Computed values

Formula & Case & Method & Remark & Result \\
\hline
CH2C(O)O* dissociation to CHC(O)O* + H* at the (10-11) surface of ruthenium & - & r2SCAN+rVV10//rev-vdW-DF2 & not checked against measurements & surface reaction energy ΔE, each adsorbate in its own cell 0.12 eV \\
(101)-oriented α-cristobalite SiO2 with surface Si–H species at an areal density of 4.9 nm⁻² & reaction Si-H* + MoCl5 → Si-MoCl4* + HCl, 1.63 nm² cell & rev-vdW-DF2//r2SCAN+rVV10 & not checked against measurements & energy change of reaction from isolated reactants to adsorbed products 0.48 eV; reaction energy from the separated reactants to the separated products 0.70 eV; desorption energy of the gaseous by-product 0.22 eV \\